SrLaZnRuO6 (space group Pc) | DFT-r2SCAN | one-dimensional rms displacement of Sr atoms at 0 K 0.040 Å | one-dimensional rms displacement of La atoms at 0 K 0.035 Å | one-dimensional rms displacement of Zn atoms at 0 K 0.041 Å | one-dimensional rms displacement of Ru atoms at 0 K 0.030 Å | one-dimensional rms displacement of O atoms at 0 K 0.059 Å
Ho3GaS6 (space group Cmc21) | DFT-r2SCAN | one-dimensional rms displacement of Ho atoms at 0 K 0.035 Å | one-dimensional rms displacement of Ga atoms at 0 K 0.042 Å | one-dimensional rms displacement of S atoms at 0 K 0.050 Å
Co3O2F4 (space group #14) | r2SCAN+U | one-dimensional rms displacement of Co atoms at 0 K 0.039 Å | one-dimensional rms displacement of O atoms at 0 K 0.056 Å | one-dimensional rms displacement of F atoms at 0 K 0.060 Å
Al4CO4 (aluminum tetraoxycarbide) (space group #36) | DFT-r2SCAN | one-dimensional rms displacement of Al atoms at 0 K 0.043 Å | one-dimensional rms displacement of C atoms at 0 K 0.050 Å | one-dimensional rms displacement of O atoms at 0 K 0.053 Å
NdFe3(BO3)4 (neodymium ferroborate) (space group #155) | r2SCAN+U | one-dimensional rms displacement of Nd atoms at 0 K 0.035 Å | one-dimensional rms displacement of Fe atoms at 0 K 0.039 Å | one-dimensional rms displacement of B atoms at 0 K 0.051 Å | one-dimensional rms displacement of O atoms at 0 K 0.057 Å
BaGaAlTe4 (space group #125) | r2SCAN+rVV10 | one-dimensional rms displacement of Ba atoms at 0 K 0.044 Å | one-dimensional rms displacement of Ga atoms at 0 K 0.046 Å | one-dimensional rms displacement of Al atoms at 0 K 0.055 Å | one-dimensional rms displacement of Te atoms at 0 K 0.042 Å
Ga4TiO8 (space group #12) | DFT-r2SCAN | one-dimensional rms displacement of Ga atoms at 0 K 0.036 Å | one-dimensional rms displacement of Ti atoms at 0 K 0.042 Å | one-dimensional rms displacement of O atoms at 0 K 0.053 Å
Ba3MnRu2O9 (space group #164) | r2SCAN+U | one-dimensional rms displacement of Ba atoms at 0 K 0.035 Å | one-dimensional rms displacement of Mn atoms at 0 K 0.043 Å | one-dimensional rms displacement of Ru atoms at 0 K 0.029 Å | one-dimensional rms displacement of O atoms at 0 K 0.059 Å
WMoSe4 (space group P-6m2) | r2SCAN+rVV10 | one-dimensional rms displacement of W atoms at 0 K 0.027 Å | one-dimensional rms displacement of Mo atoms at 0 K 0.032 Å | one-dimensional rms displacement of Se atoms at 0 K 0.036 Å
Hf3Ni3As4 (space group #220) | DFT-r2SCAN | one-dimensional rms displacement of Hf atoms at 0 K 0.032 Å | one-dimensional rms displacement of Ni atoms at 0 K 0.039 Å | one-dimensional rms displacement of As atoms at 0 K 0.037 Å
Ti6Si2B (space group #189) | DFT-r2SCAN | one-dimensional rms displacement of Ti atoms at 0 K 0.040 Å | one-dimensional rms displacement of Si atoms at 0 K 0.046 Å | one-dimensional rms displacement of B atoms at 0 K 0.060 Å
InIrO4 (space group P21/c) | DFT-r2SCAN | one-dimensional rms displacement of In atoms at 0 K 0.033 Å | one-dimensional rms displacement of Ir atoms at 0 K 0.024 Å | one-dimensional rms displacement of O atoms at 0 K 0.053 Å
CoGeO3 (space group C2/c) | r2SCAN+U | one-dimensional rms displacement of Co atoms at 0 K 0.041 Å | one-dimensional rms displacement of Ge atoms at 0 K 0.035 Å | one-dimensional rms displacement of O atoms at 0 K 0.054 Å
CrTiAsO6 (space group #163) | r2SCAN+U | one-dimensional rms displacement of Cr atoms at 0 K 0.036 Å | one-dimensional rms displacement of Ti atoms at 0 K 0.039 Å | one-dimensional rms displacement of As atoms at 0 K 0.032 Å | one-dimensional rms displacement of O atoms at 0 K 0.050 Å
Rb3MnH5 (space group #140) | DFT-r2SCAN | one-dimensional rms displacement of Rb atoms at 0 K 0.058 Å | one-dimensional rms displacement of Mn atoms at 0 K 0.058 Å | one-dimensional rms displacement of H atoms at 0 K 0.184 Å
Ga2SeS2 (space group #109) | r2SCAN+rVV10 | one-dimensional rms displacement of Ga atoms at 0 K 0.045 Å | one-dimensional rms displacement of Se atoms at 0 K 0.052 Å | one-dimensional rms displacement of S atoms at 0 K 0.051 Å
Na2GdCl5 (space group Pnma) | DFT-r2SCAN | one-dimensional rms displacement of Na atoms at 0 K 0.090 Å | one-dimensional rms displacement of Gd atoms at 0 K 0.038 Å | one-dimensional rms displacement of Cl atoms at 0 K 0.064 Å
ZnSnP2 (zinc tin phosphide) (space group #115) | DFT-r2SCAN | one-dimensional rms displacement of Zn atoms at 0 K 0.047 Å | one-dimensional rms displacement of Sn atoms at 0 K 0.037 Å | one-dimensional rms displacement of P atoms at 0 K 0.048 Å
RbKZn2Sb2 (space group #164) | r2SCAN+rVV10 | one-dimensional rms displacement of Rb atoms at 0 K 0.055 Å | one-dimensional rms displacement of K atoms at 0 K 0.065 Å | one-dimensional rms displacement of Zn atoms at 0 K 0.049 Å | one-dimensional rms displacement of Sb atoms at 0 K 0.044 Å
TiCoBi (space group F-43m) | DFT-r2SCAN | one-dimensional rms displacement of Ti atoms at 0 K 0.042 Å | one-dimensional rms displacement of Co atoms at 0 K 0.039 Å | one-dimensional rms displacement of Bi atoms at 0 K 0.029 Å
SrSb (space group #189) | r2SCAN+rVV10 | one-dimensional rms displacement of Sr atoms at 0 K 0.045 Å | one-dimensional rms displacement of Sb atoms at 0 K 0.041 Å
orthorhombic LaGaO3 (space group Pnma) | DFT-r2SCAN | one-dimensional rms displacement of La atoms at 0 K 0.033 Å | one-dimensional rms displacement of Ga atoms at 0 K 0.034 Å | one-dimensional rms displacement of O atoms at 0 K 0.057 Å
Rb2CoF6 (space group #225) | r2SCAN+U | one-dimensional rms displacement of Rb atoms at 0 K 0.052 Å | one-dimensional rms displacement of Co atoms at 0 K 0.044 Å | one-dimensional rms displacement of F atoms at 0 K 0.070 Å
Cd5SeS4 (space group #160) | r2SCAN+rVV10 | one-dimensional rms displacement of Cd atoms at 0 K 0.047 Å | one-dimensional rms displacement of Se atoms at 0 K 0.047 Å | one-dimensional rms displacement of S atoms at 0 K 0.054 Å
SrPdIn4 (space group #63) | DFT-r2SCAN | one-dimensional rms displacement of Sr atoms at 0 K 0.045 Å | one-dimensional rms displacement of Pd atoms at 0 K 0.041 Å | one-dimensional rms displacement of In atoms at 0 K 0.044 Å
SrMnO3 (space group Pm-3m) | r2SCAN+U | one-dimensional rms displacement of Sr atoms at 0 K 0.037 Å | one-dimensional rms displacement of Mn atoms at 0 K 0.034 Å | one-dimensional rms displacement of O atoms at 0 K 0.059 Å
MgSnN2 (magnesium tin nitride) (space group #122) | DFT-r2SCAN | one-dimensional rms displacement of Mg atoms at 0 K 0.050 Å | one-dimensional rms displacement of Sn atoms at 0 K 0.032 Å | one-dimensional rms displacement of N atoms at 0 K 0.052 Å
K3VO3S (space group #11) | DFT-r2SCAN | one-dimensional rms displacement of K atoms at 0 K 0.064 Å | one-dimensional rms displacement of V atoms at 0 K 0.045 Å | one-dimensional rms displacement of O atoms at 0 K 0.073 Å | one-dimensional rms displacement of S atoms at 0 K 0.063 Å
LaCuOSe (lanthanum copper oxyselenide) (space group #129) | DFT-r2SCAN | one-dimensional rms displacement of La atoms at 0 K 0.033 Å | one-dimensional rms displacement of Cu atoms at 0 K 0.060 Å | one-dimensional rms displacement of O atoms at 0 K 0.057 Å | one-dimensional rms displacement of Se atoms at 0 K 0.044 Å
MnRhP (space group #189) | DFT-r2SCAN | one-dimensional rms displacement of Mn atoms at 0 K 0.045 Å | one-dimensional rms displacement of Rh atoms at 0 K 0.036 Å | one-dimensional rms displacement of P atoms at 0 K 0.046 Å
Al2TiCl8 (space group #15) | r2SCAN+U+rVV10 | one-dimensional rms displacement of Al atoms at 0 K 0.059 Å | one-dimensional rms displacement of Ti atoms at 0 K 0.055 Å | one-dimensional rms displacement of Cl atoms at 0 K 0.066 Å
Ni2In3 (space group #164) | DFT-r2SCAN | one-dimensional rms displacement of Ni atoms at 0 K 0.045 Å | one-dimensional rms displacement of In atoms at 0 K 0.038 Å